Within r2SCAN, Sn2Zr (#70) is found to have a plasma energy ħω_p of 4.70 eV, an RMS Fermi velocity of 7.64 ×10⁵ m/s, a resistivity–mean free path product (ρλ) of 18.0 ×10⁻¹⁶ Ω m², a minimum unscreened plasma frequency of 4.61 eV, a maximum plasma frequency of 4.87 eV and a best-axis ρλ of 16.0 ×10⁻¹⁶ Ω m². Within r2SCAN+rVV10, Ca3Te2Se (P-3m1) is found to have a bulk modulus divided by modulus of rigidity of 1.50, a P-wave velocity VP of 4.49 km/s, a sound velocity vT (shear mode) of 2.67 km/s, a Debye sound velocity vD of 2.96 km/s, a TD of 284 K and a κph,min of 0.57 W m-1 K-1.